| compound | symmetry | method | enthalpy of formation [eV/atom] |
|---|---|---|---|
| Ba$_3$BS$_4$Cl | I4/mcm | DFT (PBE) | -1.74 |